Relaxed structures from a DFT study of Bi at the coincidence interface of Mo(110) with Ru(0001)

They can include metastable forms and reference structures, such as a clean host or a free molecule. Learned potentials proposed many of the starting structures, and made any amorphous part.

A periodic cell (BiMo89Ru64), relaxed in r2SCAN with the first 31 atoms held:
154
Lattice="-5.4571 -7.7175 0 11.8238 -2.5725 0 -0.0549 -0.0776 21.9907" pbc="T T T"
Ru -0.762 -8.306 18.39
Ru -5.352 -7.652 18.4
Ru 6.519 -7.525 18.443
Ru 1.784 -7.045 18.424
Ru 4.373 -6.079 18.427
Ru -0.421 -5.485 18.424
Ru 6.842 -4.699 18.4
Ru 9.372 -3.754 18.443
Ru 4.514 -3.25 18.439
Ru -0.374 -2.723 18.427
Ru 2.247 -1.646 18.439
Ru 4.053 -8.742 18.524
Ru -2.884 -6.584 18.488
Ru 9.046 -6.485 18.524
Ru 7.026 -2.016 18.488
Ru 2.083 -4.283 18.559
Mo -3.232 -7.916 20.695
Mo 2.267 -7.928 20.73
Mo 4.991 -7.882 20.741
Mo 7.729 -7.918 20.704
Mo -0.415 -7.815 20.73
Mo 1.317 -5.367 20.724
Mo 6.768 -5.431 20.709
Mo -1.415 -5.324 20.73
Mo 4.039 -5.251 20.724
Mo 9.545 -5.314 20.741
Mo 0.518 -2.761 20.724
Mo 5.887 -2.788 20.695
Mo 11.262 -2.821 20.709
Mo 3.181 -2.73 20.727
Mo 8.598 -2.744 20.704
Mo 1.406 -9.121 0.941
Mo 6.857 -9.128 0.945
Mo -2.233 -6.547 0.937
Mo 5.048 -3.97 0.945
Mo 7.763 -3.981 0.944
Mo 1.407 -1.394 0.944
Mo 4.14 -1.391 0.945
Mo 4.13 -9.126 0.95
Mo 8.674 -6.552 0.951
Mo 0.502 -6.54 0.973
Mo 3.221 -6.54 0.957
Mo 5.947 -6.55 0.953
Mo -0.407 -3.973 0.956
Mo 2.319 -3.967 0.961
Mo 10.496 -3.978 0.957
Mo -3.132 -7.836 3.17
Mo -0.4 -7.833 3.168
Mo 2.326 -7.836 3.17
Mo 5.051 -7.836 3.171
Mo 7.779 -7.838 3.155
Mo -1.315 -5.26 3.17
Mo 1.42 -5.261 3.173
Mo 4.145 -5.259 3.171
Mo 6.869 -5.265 3.164
Mo 9.6 -5.263 3.169
Mo 0.511 -2.688 3.169
Mo 3.238 -2.686 3.168
Mo 5.962 -2.689 3.17
Mo 8.686 -2.691 3.166
Mo 11.416 -2.695 3.161
Mo 1.433 -9.128 5.402
Mo 4.149 -9.119 5.385
Mo 6.885 -9.122 5.382
Mo -2.212 -6.552 5.389
Mo 0.521 -6.552 5.391
Mo 5.97 -6.551 5.394
Mo 8.695 -6.555 5.376
Mo 3.246 -6.547 5.395
Mo -0.382 -3.983 5.387
Mo 2.335 -3.972 5.405
Mo 5.065 -3.978 5.39
Mo 7.784 -3.973 5.389
Mo 10.521 -3.98 5.372
Mo 1.432 -1.408 5.386
Mo 4.158 -1.404 5.396
Mo 9.6 -5.308 7.537
Mo -3.095 -7.84 7.616
Mo -0.382 -7.837 7.598
Mo 2.344 -7.833 7.617
Mo 5.064 -7.828 7.609
Mo 7.807 -7.838 7.606
Mo -1.29 -5.272 7.603
Mo 1.453 -5.273 7.61
Mo 4.163 -5.265 7.629
Mo 6.878 -5.271 7.612
Mo 0.54 -2.697 7.624
Mo 3.274 -2.696 7.621
Mo 5.969 -2.688 7.621
Mo 8.712 -2.693 7.625
Mo 11.463 -2.655 7.554
Mo 6.922 -9.107 9.825
Mo 0.506 -6.61 9.817
Mo 6.018 -6.644 9.847
Mo 7.672 -3.993 9.843
Bi 10.497 -4.004 9.818
Mo 4.241 -1.327 9.847
Mo 1.455 -9.17 9.858
Mo 4.132 -8.993 9.878
Mo -2.255 -6.541 9.854
Mo 3.267 -6.482 9.877
Mo 8.732 -6.546 9.857
Mo -0.288 -4.099 9.852
Mo 2.346 -3.989 9.879
Mo 5.036 -4.008 9.873
Mo 1.57 -1.434 9.871
Ru 8.07 -7.751 12.031
Ru 1.13 -5.588 12.049
Ru 5.663 -8.846 12.137
Ru 0.8 -8.309 12.146
Ru -3.918 -7.809 12.101
Ru -1.308 -6.824 12.143
Ru 3.618 -4.573 12.141
Ru 6.153 -3.36 12.115
Ru 1.247 -2.912 12.129
Ru 8.576 -2.32 12.091
Ru 3.343 -7.337 12.189
Ru 5.807 -5.996 12.185
Ru 8.36 -4.988 12.176
Ru -1.249 -4.064 12.166
Ru 3.719 -1.907 12.157
Ru -0.905 -1.295 12.345
Ru -0.754 -8.266 14.233
Ru 6.543 -7.536 14.245
Ru 1.77 -7.064 14.239
Ru -2.952 -6.586 14.242
Ru -0.471 -5.474 14.228
Ru 2.189 -1.616 14.249
Ru 6.377 -10.234 14.263
Ru 4.058 -8.731 14.29
Ru 9.03 -6.467 14.291
Ru 4.269 -5.996 14.265
Ru 6.814 -4.798 14.257
Ru 2.029 -4.324 14.264
Ru 9.274 -3.708 14.283
Ru 4.525 -3.265 14.253
Ru -0.272 -2.796 14.277
Ru 7.027 -2.058 14.252
Ru 5.639 -8.834 16.344
Ru 0.857 -8.357 16.332
Ru -3.839 -7.879 16.307
Ru 8.131 -7.753 16.323
Ru -1.366 -6.782 16.331
Ru 5.902 -6.087 16.344
Ru 1.131 -5.605 16.298
Ru 3.613 -4.556 16.339
Ru 10.916 -3.84 16.342
Ru 6.105 -3.338 16.302
Ru 1.303 -2.919 16.343
Ru 8.599 -2.29 16.334
Ru 3.795 -1.837 16.308
Ru 3.357 -7.283 16.354
Ru 8.409 -5.017 16.351
Ru -1.191 -4.073 16.353

A periodic cell (BiMo89Ru64), relaxed in r2SCAN with the first 31 atoms held:
154
Lattice="-5.4571 -7.7175 0 11.8238 -2.5725 0 -0.0549 -0.0776 21.9907" pbc="T T T"
Ru -0.762 -8.306 18.39
Ru -5.352 -7.652 18.4
Ru 6.519 -7.525 18.443
Ru 1.784 -7.045 18.424
Ru 4.373 -6.079 18.427
Ru -0.421 -5.485 18.424
Ru 6.842 -4.699 18.4
Ru 9.372 -3.754 18.443
Ru 4.514 -3.25 18.439
Ru -0.374 -2.723 18.427
Ru 2.247 -1.646 18.439
Ru 4.053 -8.742 18.524
Ru -2.884 -6.584 18.488
Ru 9.046 -6.485 18.524
Ru 7.026 -2.016 18.488
Ru 2.083 -4.283 18.559
Mo -3.232 -7.916 20.695
Mo 2.267 -7.928 20.73
Mo 4.991 -7.882 20.741
Mo 7.729 -7.918 20.704
Mo -0.415 -7.815 20.73
Mo 1.317 -5.367 20.724
Mo 6.768 -5.431 20.709
Mo -1.415 -5.324 20.73
Mo 4.039 -5.251 20.724
Mo 9.545 -5.314 20.741
Mo 0.518 -2.761 20.724
Mo 5.887 -2.788 20.695
Mo 11.262 -2.821 20.709
Mo 3.181 -2.73 20.727
Mo 8.598 -2.744 20.704
Mo 1.387 -9.131 0.94
Mo 6.838 -9.138 0.944
Mo -2.256 -6.555 0.939
Mo 8.656 -6.562 0.95
Mo 5.029 -3.981 0.943
Mo 7.745 -3.992 0.944
Mo 1.387 -1.403 0.944
Mo 4.122 -1.4 0.944
Mo 4.11 -9.136 0.95
Mo 3.206 -6.552 0.954
Mo 5.931 -6.563 0.956
Mo 0.483 -6.548 0.972
Mo -0.429 -3.98 0.953
Mo 2.3 -3.977 0.963
Mo 10.476 -3.988 0.956
Mo -3.171 -7.855 3.169
Mo -0.44 -7.853 3.165
Mo 2.289 -7.858 3.169
Mo 5.016 -7.857 3.172
Mo 7.741 -7.858 3.166
Mo -1.354 -5.282 3.169
Mo 1.379 -5.281 3.164
Mo 4.109 -5.28 3.171
Mo 6.834 -5.287 3.161
Mo 9.563 -5.284 3.172
Mo 0.469 -2.706 3.171
Mo 3.2 -2.705 3.166
Mo 5.926 -2.712 3.168
Mo 8.651 -2.713 3.167
Mo 11.379 -2.713 3.161
Mo 1.377 -9.158 5.386
Mo 4.099 -9.154 5.385
Mo 6.832 -9.16 5.4
Mo -2.275 -6.575 5.382
Mo 0.466 -6.576 5.379
Mo 3.189 -6.578 5.396
Mo 5.918 -6.585 5.392
Mo 8.644 -6.58 5.386
Mo -0.445 -4.007 5.397
Mo 2.279 -4.008 5.385
Mo 5.018 -4.015 5.384
Mo 7.731 -4.006 5.4
Mo 10.462 -4.011 5.391
Mo 1.362 -1.429 5.386
Mo 4.1 -1.435 5.375
Mo -0.441 -7.848 7.534
Mo -3.195 -7.883 7.621
Mo 2.288 -7.884 7.614
Mo 4.998 -7.878 7.608
Mo 7.727 -7.875 7.61
Mo -1.374 -5.296 7.612
Mo 1.362 -5.308 7.615
Mo 4.095 -5.32 7.616
Mo 6.834 -5.324 7.609
Mo 9.55 -5.31 7.606
Mo 3.156 -2.777 7.556
Mo 0.438 -2.735 7.617
Mo 5.912 -2.746 7.621
Mo 8.648 -2.736 7.611
Mo 11.344 -2.727 7.612
Mo 6.81 -9.19 9.839
Mo 0.433 -6.623 9.828
Mo 7.713 -4.037 9.839
Mo 1.221 -1.466 9.85
Bi 4.116 -1.418 9.821
Mo 1.491 -9.23 9.867
Mo 4.118 -9.119 9.862
Mo 5.917 -6.699 9.85
Mo 8.675 -6.553 9.857
Mo -2.379 -6.496 9.87
Mo 3.158 -6.546 9.863
Mo 5.033 -4.164 9.851
Mo 2.242 -4.064 9.877
Mo 10.357 -4.056 9.853
Mo -0.403 -4.034 9.863
Ru 8.086 -7.751 12.045
Ru 1.159 -5.589 12.034
Ru 8.632 -2.348 12.049
Ru -3.874 -7.842 12.115
Ru 3.656 -4.571 12.115
Ru 6.164 -3.366 12.114
Ru 1.282 -2.897 12.113
Ru 5.665 -8.854 12.162
Ru 0.838 -8.273 12.165
Ru 3.423 -7.33 12.17
Ru -1.264 -6.783 12.165
Ru 5.88 -5.983 12.191
Ru 8.4 -5.002 12.161
Ru -1.241 -4.027 12.167
Ru -0.792 -1.264 12.193
Ru 3.812 -1.83 12.333
Ru 1.816 -7.063 14.229
Ru -0.451 -5.459 14.229
Ru 6.391 -10.248 14.26
Ru 4.069 -8.735 14.287
Ru -0.697 -8.214 14.284
Ru 6.568 -7.537 14.253
Ru -2.939 -6.576 14.251
Ru 9.045 -6.465 14.287
Ru 4.304 -5.98 14.256
Ru 6.845 -4.782 14.258
Ru 2.056 -4.322 14.27
Ru 9.342 -3.712 14.253
Ru 4.561 -3.288 14.264
Ru -0.258 -2.753 14.256
Ru 7.05 -2.064 14.251
Ru 2.19 -1.613 14.263
Ru 5.65 -8.834 16.343
Ru 0.887 -8.354 16.337
Ru -3.828 -7.874 16.312
Ru 8.144 -7.749 16.327
Ru -1.358 -6.765 16.336
Ru 5.918 -6.081 16.34
Ru 1.146 -5.606 16.292
Ru 8.425 -5.009 16.343
Ru 3.627 -4.555 16.34
Ru 6.124 -3.336 16.31
Ru 1.31 -2.918 16.34
Ru 8.617 -2.294 16.328
Ru 3.81 -1.836 16.312
Ru -0.894 -1.264 16.34
Ru 3.375 -7.28 16.354
Ru -1.176 -4.062 16.353

A periodic cell (BiMo89Ru64), relaxed in r2SCAN with the first 31 atoms held:
154
Lattice="-5.4571 -7.7175 0 11.8238 -2.5725 0 -0.0549 -0.0776 21.9907" pbc="T T T"
Ru -0.762 -8.306 18.39
Ru -5.352 -7.652 18.4
Ru 6.519 -7.525 18.443
Ru 1.784 -7.045 18.424
Ru 4.373 -6.079 18.427
Ru -0.421 -5.485 18.424
Ru 6.842 -4.699 18.4
Ru 9.372 -3.754 18.443
Ru 4.514 -3.25 18.439
Ru -0.374 -2.723 18.427
Ru 2.247 -1.646 18.439
Ru 4.053 -8.742 18.524
Ru -2.884 -6.584 18.488
Ru 9.046 -6.485 18.524
Ru 7.026 -2.016 18.488
Ru 2.083 -4.283 18.559
Mo -3.232 -7.916 20.695
Mo 2.267 -7.928 20.73
Mo 4.991 -7.882 20.741
Mo 7.729 -7.918 20.704
Mo -0.415 -7.815 20.73
Mo 1.317 -5.367 20.724
Mo 6.768 -5.431 20.709
Mo -1.415 -5.324 20.73
Mo 4.039 -5.251 20.724
Mo 9.545 -5.314 20.741
Mo 0.518 -2.761 20.724
Mo 5.887 -2.788 20.695
Mo 11.262 -2.821 20.709
Mo 3.181 -2.73 20.727
Mo 8.598 -2.744 20.704
Mo 1.397 -9.118 0.944
Mo 6.849 -9.126 0.944
Mo -2.246 -6.541 0.943
Mo 8.662 -6.546 0.947
Mo 5.038 -3.967 0.944
Mo 7.755 -3.977 0.946
Mo 1.398 -1.391 0.948
Mo 4.131 -1.388 0.945
Mo 4.12 -9.123 0.95
Mo 0.496 -6.538 0.969
Mo 3.212 -6.535 0.958
Mo 5.942 -6.549 0.958
Mo -0.416 -3.971 0.958
Mo 2.309 -3.963 0.963
Mo 10.486 -3.975 0.956
Mo -3.148 -7.831 3.173
Mo -0.421 -7.824 3.171
Mo 2.311 -7.831 3.171
Mo 5.033 -7.83 3.169
Mo 7.763 -7.834 3.171
Mo -1.333 -5.253 3.159
Mo 1.4 -5.251 3.178
Mo 4.13 -5.252 3.17
Mo 6.849 -5.257 3.164
Mo 9.585 -5.258 3.174
Mo 0.491 -2.677 3.173
Mo 3.222 -2.679 3.169
Mo 5.943 -2.682 3.172
Mo 8.671 -2.687 3.168
Mo 11.397 -2.687 3.162
Mo 1.402 -9.115 5.39
Mo 4.135 -9.12 5.397
Mo 6.852 -9.113 5.386
Mo -2.236 -6.54 5.39
Mo 0.492 -6.542 5.391
Mo 3.223 -6.538 5.392
Mo 5.942 -6.542 5.39
Mo 8.674 -6.538 5.387
Mo -0.42 -3.971 5.391
Mo 2.318 -3.968 5.396
Mo 5.032 -3.962 5.404
Mo 7.762 -3.967 5.389
Mo 10.488 -3.967 5.392
Mo 1.399 -1.394 5.381
Mo 4.135 -1.397 5.4
Mo -3.118 -7.79 7.582
Mo -0.398 -7.821 7.599
Mo 2.321 -7.824 7.615
Mo 5.03 -7.82 7.599
Mo 7.766 -7.817 7.6
Mo 1.417 -5.26 7.608
Mo 4.14 -5.258 7.62
Mo 6.856 -5.26 7.612
Mo 9.57 -5.257 7.603
Mo -1.326 -5.248 7.606
Mo 0.463 -2.714 7.575
Mo 3.226 -2.671 7.641
Mo 5.959 -2.686 7.624
Mo 8.664 -2.674 7.613
Mo 11.4 -2.682 7.625
Mo 6.849 -9.03 9.804
Mo 0.478 -6.574 9.823
Mo 5.976 -6.615 9.842
Mo -2.262 -6.485 9.848
Mo 7.719 -3.986 9.835
Mo 1.451 -9.154 9.861
Mo 4.155 -9.072 9.857
Mo 3.231 -6.497 9.865
Mo 8.711 -6.517 9.856
Mo 2.331 -4.084 9.855
Mo -0.384 -4.007 9.856
Mo 5.01 -3.979 9.876
Mo 10.289 -3.982 9.869
Bi 1.383 -1.433 9.909
Mo 4.307 -1.296 9.855
Ru 8.069 -7.755 12.037
Ru 8.629 -2.363 12.02
Ru -1.299 -6.818 12.143
Ru 1.15 -5.606 12.058
Ru 3.629 -4.586 12.141
Ru 6.166 -3.365 12.106
Ru 5.665 -8.874 12.151
Ru 0.811 -8.307 12.151
Ru -3.893 -7.807 12.197
Ru 3.366 -7.358 12.169
Ru 5.847 -6.008 12.192
Ru 8.382 -5.009 12.157
Ru -1.252 -4.063 12.166
Ru 1.299 -2.961 12.201
Ru 3.778 -1.916 12.168
Ru -0.875 -1.297 12.237
Ru -0.736 -8.264 14.244
Ru 6.548 -7.541 14.248
Ru 1.788 -7.074 14.236
Ru -2.938 -6.578 14.241
Ru -0.461 -5.482 14.228
Ru 7.039 -2.066 14.245
Ru 6.363 -10.253 14.273
Ru 4.061 -8.741 14.288
Ru 9.035 -6.472 14.291
Ru 4.285 -6.002 14.259
Ru 6.829 -4.799 14.255
Ru 2.046 -4.34 14.275
Ru 9.328 -3.718 14.254
Ru 4.542 -3.277 14.256
Ru -0.28 -2.777 14.266
Ru 2.217 -1.627 14.259
Ru 5.642 -8.836 16.345
Ru 0.871 -8.362 16.333
Ru -3.831 -7.882 16.307
Ru 8.133 -7.754 16.322
Ru -1.358 -6.784 16.331
Ru 5.909 -6.088 16.343
Ru 1.138 -5.611 16.299
Ru 8.418 -5.014 16.344
Ru 3.625 -4.562 16.342
Ru -1.184 -4.072 16.349
Ru 10.921 -3.845 16.343
Ru 6.116 -3.341 16.304
Ru 1.304 -2.922 16.343
Ru 8.608 -2.301 16.325
Ru 3.807 -1.842 16.308
Ru 3.364 -7.288 16.353

A periodic cell (BiMo89Ru64), relaxed in r2SCAN with the first 31 atoms held:
154
Lattice="-5.4571 -7.7175 0 11.8238 -2.5725 0 -0.0549 -0.0776 21.9907" pbc="T T T"
Ru -0.762 -8.306 18.39
Ru -5.352 -7.652 18.4
Ru 6.519 -7.525 18.443
Ru 1.784 -7.045 18.424
Ru 4.373 -6.079 18.427
Ru -0.421 -5.485 18.424
Ru 6.842 -4.699 18.4
Ru 9.372 -3.754 18.443
Ru 4.514 -3.25 18.439
Ru -0.374 -2.723 18.427
Ru 2.247 -1.646 18.439
Ru 4.053 -8.742 18.524
Ru -2.884 -6.584 18.488
Ru 9.046 -6.485 18.524
Ru 7.026 -2.016 18.488
Ru 2.083 -4.283 18.559
Mo -3.232 -7.916 20.695
Mo 2.267 -7.928 20.73
Mo 4.991 -7.882 20.741
Mo 7.729 -7.918 20.704
Mo -0.415 -7.815 20.73
Mo 1.317 -5.367 20.724
Mo 6.768 -5.431 20.709
Mo -1.415 -5.324 20.73
Mo 4.039 -5.251 20.724
Mo 9.545 -5.314 20.741
Mo 0.518 -2.761 20.724
Mo 5.887 -2.788 20.695
Mo 11.262 -2.821 20.709
Mo 3.181 -2.73 20.727
Mo 8.598 -2.744 20.704
Mo 1.394 -9.115 0.941
Mo 6.843 -9.12 0.94
Mo -2.249 -6.541 0.943
Mo 8.663 -6.546 0.948
Mo 5.035 -3.965 0.945
Mo 7.752 -3.976 0.944
Mo 1.395 -1.388 0.946
Mo 4.131 -1.388 0.941
Mo 4.118 -9.122 0.951
Mo 0.489 -6.534 0.971
Mo 3.209 -6.534 0.956
Mo 5.938 -6.547 0.958
Mo -0.419 -3.968 0.958
Mo 2.306 -3.962 0.963
Mo 10.484 -3.973 0.955
Mo -3.153 -7.826 3.161
Mo -0.426 -7.821 3.169
Mo 2.303 -7.826 3.168
Mo 5.026 -7.825 3.171
Mo 7.758 -7.829 3.168
Mo 1.395 -5.252 3.175
Mo 6.846 -5.256 3.161
Mo 9.576 -5.253 3.169
Mo -1.338 -5.249 3.169
Mo 4.122 -5.249 3.17
Mo 0.484 -2.677 3.172
Mo 3.212 -2.675 3.17
Mo 5.939 -2.68 3.171
Mo 8.664 -2.683 3.165
Mo 11.395 -2.685 3.165
Mo 1.391 -9.109 5.388
Mo 4.118 -9.108 5.384
Mo 6.848 -9.113 5.39
Mo -2.248 -6.54 5.388
Mo 0.487 -6.539 5.389
Mo 3.205 -6.528 5.407
Mo 5.935 -6.539 5.387
Mo 8.662 -6.535 5.383
Mo -0.426 -3.962 5.38
Mo 2.309 -3.965 5.399
Mo 5.03 -3.965 5.388
Mo 7.757 -3.968 5.394
Mo 10.477 -3.961 5.386
Mo 1.396 -1.387 5.387
Mo 4.122 -1.389 5.401
Mo -3.156 -7.825 7.626
Mo -0.422 -7.828 7.601
Mo 2.316 -7.825 7.611
Mo 5.027 -7.823 7.602
Mo 7.746 -7.83 7.601
Mo -1.359 -5.282 7.57
Mo 4.135 -5.253 7.619
Mo 6.83 -5.252 7.603
Mo 9.561 -5.252 7.599
Mo 1.392 -5.244 7.623
Mo 3.23 -2.672 7.624
Mo 5.941 -2.675 7.626
Mo 8.649 -2.663 7.601
Mo 11.384 -2.67 7.607
Mo 0.496 -2.628 7.563
Mo 4.127 -9.054 9.847
Mo 6.849 -9.138 9.834
Mo 0.502 -6.674 9.831
Mo 5.955 -6.638 9.849
Mo 8.596 -6.513 9.817
Mo 7.729 -3.984 9.831
Mo 10.332 -3.851 9.844
Mo 4.183 -1.31 9.845
Mo 1.418 -9.17 9.861
Mo -2.332 -6.561 9.863
Mo 3.215 -6.47 9.86
Mo 2.437 -3.959 9.872
Mo 5.036 -3.976 9.874
Bi -0.356 -3.941 9.871
Mo 1.419 -1.392 9.887
Ru 8.075 -7.765 12.033
Ru 8.636 -2.369 12.02
Ru 5.663 -8.876 12.148
Ru -3.884 -7.841 12.123
Ru -1.285 -6.829 12.131
Ru 1.179 -5.65 12.094
Ru 3.643 -4.588 12.149
Ru 6.172 -3.371 12.113
Ru 0.821 -8.312 12.157
Ru 3.381 -7.362 12.155
Ru 5.859 -6.007 12.194
Ru 8.382 -5.015 12.156
Ru 1.3 -2.9 12.177
Ru 3.756 -1.928 12.159
Ru -0.795 -1.309 12.198
Ru -1.252 -4.068 12.291
Ru -0.736 -8.268 14.231
Ru 6.56 -7.549 14.246
Ru 1.803 -7.074 14.238
Ru -2.932 -6.587 14.246
Ru -0.437 -5.509 14.249
Ru 9.341 -3.723 14.248
Ru 7.049 -2.074 14.249
Ru 6.374 -10.269 14.257
Ru 4.069 -8.751 14.283
Ru 9.017 -6.472 14.293
Ru 4.296 -6.012 14.263
Ru 6.839 -4.801 14.257
Ru 2.057 -4.346 14.276
Ru 4.549 -3.278 14.257
Ru -0.261 -2.76 14.289
Ru 2.217 -1.634 14.256
Ru 5.645 -8.841 16.345
Ru 0.871 -8.364 16.331
Ru -3.83 -7.884 16.303
Ru 8.135 -7.759 16.325
Ru -1.36 -6.788 16.329
Ru 5.916 -6.092 16.343
Ru 1.149 -5.616 16.307
Ru 8.419 -5.012 16.346
Ru 3.629 -4.564 16.341
Ru 10.922 -3.843 16.344
Ru 6.121 -3.343 16.303
Ru 1.312 -2.926 16.347
Ru 8.616 -2.304 16.325
Ru 3.81 -1.845 16.313
Ru 3.37 -7.294 16.351
Ru -1.182 -4.078 16.355

A periodic cell (BiMo89Ru64), relaxed in r2SCAN with the first 31 atoms held:
154
Lattice="-5.4571 -7.7175 0 11.8238 -2.5725 0 -0.0549 -0.0776 21.9907" pbc="T T T"
Ru -0.762 -8.306 18.39
Ru -5.352 -7.652 18.4
Ru 6.519 -7.525 18.443
Ru 1.784 -7.045 18.424
Ru 4.373 -6.079 18.427
Ru -0.421 -5.485 18.424
Ru 6.842 -4.699 18.4
Ru 9.372 -3.754 18.443
Ru 4.514 -3.25 18.439
Ru -0.374 -2.723 18.427
Ru 2.247 -1.646 18.439
Ru 4.053 -8.742 18.524
Ru -2.884 -6.584 18.488
Ru 9.046 -6.485 18.524
Ru 7.026 -2.016 18.488
Ru 2.083 -4.283 18.559
Mo -3.232 -7.916 20.695
Mo 2.267 -7.928 20.73
Mo 4.991 -7.882 20.741
Mo 7.729 -7.918 20.704
Mo -0.415 -7.815 20.73
Mo 1.317 -5.367 20.724
Mo 6.768 -5.431 20.709
Mo -1.415 -5.324 20.73
Mo 4.039 -5.251 20.724
Mo 9.545 -5.314 20.741
Mo 0.518 -2.761 20.724
Mo 5.887 -2.788 20.695
Mo 11.262 -2.821 20.709
Mo 3.181 -2.73 20.727
Mo 8.598 -2.744 20.704
Mo 1.399 -9.114 0.941
Mo 6.85 -9.121 0.946
Mo -2.245 -6.538 0.94
Mo 5.044 -3.966 0.941
Mo 7.756 -3.974 0.945
Mo 1.396 -1.384 0.942
Mo 4.133 -1.385 0.946
Mo 4.122 -9.119 0.95
Mo 0.493 -6.533 0.975
Mo 3.214 -6.532 0.957
Mo 5.942 -6.545 0.96
Mo 8.668 -6.544 0.951
Mo -0.415 -3.966 0.957
Mo 2.31 -3.959 0.964
Mo 10.488 -3.972 0.959
Mo -3.144 -7.821 3.173
Mo -0.414 -7.814 3.166
Mo 2.314 -7.822 3.169
Mo 5.036 -7.822 3.172
Mo 7.766 -7.824 3.167
Mo 6.857 -5.253 3.165
Mo 9.586 -5.251 3.171
Mo -1.331 -5.245 3.169
Mo 1.403 -5.245 3.178
Mo 4.129 -5.243 3.176
Mo 0.496 -2.674 3.178
Mo 3.225 -2.669 3.159
Mo 5.947 -2.673 3.174
Mo 8.675 -2.678 3.166
Mo 11.4 -2.678 3.164
Mo 1.409 -9.106 5.386
Mo 4.125 -9.096 5.399
Mo 6.861 -9.105 5.387
Mo -2.237 -6.527 5.388
Mo 0.497 -6.527 5.382
Mo 3.229 -6.529 5.397
Mo 5.953 -6.533 5.391
Mo 8.689 -6.537 5.399
Mo -0.416 -3.95 5.395
Mo 2.318 -3.954 5.404
Mo 5.043 -3.958 5.394
Mo 7.769 -3.959 5.387
Mo 10.495 -3.958 5.393
Mo 1.403 -1.384 5.393
Mo 4.129 -1.388 5.392
Mo -0.426 -7.842 7.544
Mo -3.154 -7.809 7.62
Mo 2.325 -7.801 7.633
Mo 5.057 -7.819 7.602
Mo 7.769 -7.814 7.604
Mo -1.312 -5.227 7.634
Mo 1.44 -5.187 7.584
Mo 4.159 -5.233 7.624
Mo 6.867 -5.248 7.611
Mo 9.584 -5.233 7.6
Mo 5.962 -2.676 7.62
Mo 8.682 -2.671 7.606
Mo 11.404 -2.669 7.611
Mo 0.498 -2.645 7.624
Mo 3.238 -2.649 7.626
Mo 6.839 -9.131 9.836
Mo 6.009 -6.613 9.845
Mo -2.395 -6.532 9.847
Mo 3.36 -6.438 9.845
Mo 7.753 -3.985 9.833
Mo 10.406 -3.94 9.845
Mo -0.374 -3.798 9.844
Mo 4.174 -1.323 9.847
Mo 1.455 -9.257 9.853
Mo 4.144 -9.052 9.856
Bi 0.455 -6.589 9.881
Mo 8.724 -6.501 9.856
Mo 5.034 -3.961 9.885
Mo 2.346 -3.912 9.89
Mo 1.405 -1.393 9.885
Ru 8.09 -7.775 12.019
Ru 8.612 -2.356 12.019
Ru -3.892 -7.847 12.119
Ru 3.642 -4.597 12.139
Ru 6.169 -3.386 12.118
Ru 1.264 -2.916 12.138
Ru 5.66 -8.881 12.156
Ru 0.843 -8.386 12.198
Ru 3.376 -7.349 12.162
Ru -1.373 -6.817 12.197
Ru 5.836 -6.017 12.193
Ru 1.168 -5.571 12.18
Ru 8.374 -5.015 12.155
Ru -1.241 -4.085 12.161
Ru 3.74 -1.936 12.152
Ru -0.809 -1.316 12.194
Ru -0.742 -8.277 14.237
Ru 6.557 -7.552 14.242
Ru 1.801 -7.083 14.243
Ru -2.949 -6.591 14.249
Ru -0.465 -5.48 14.244
Ru 9.331 -3.726 14.242
Ru 7.042 -2.079 14.249
Ru 6.37 -10.272 14.26
Ru 4.063 -8.746 14.281
Ru 9.037 -6.474 14.28
Ru 4.291 -6.012 14.27
Ru 6.831 -4.811 14.259
Ru 2.049 -4.33 14.272
Ru 4.539 -3.282 14.257
Ru -0.284 -2.776 14.27
Ru 2.206 -1.631 14.256
Ru 5.644 -8.842 16.343
Ru 0.865 -8.366 16.336
Ru -3.833 -7.884 16.307
Ru 8.135 -7.757 16.322
Ru -1.363 -6.79 16.335
Ru 5.914 -6.096 16.343
Ru 1.141 -5.613 16.302
Ru 8.42 -5.019 16.344
Ru 3.626 -4.565 16.342
Ru 10.917 -3.846 16.343
Ru 6.116 -3.344 16.305
Ru 1.301 -2.921 16.341
Ru 8.611 -2.307 16.323
Ru 3.806 -1.844 16.309
Ru 3.367 -7.294 16.351
Ru -1.187 -4.074 16.35
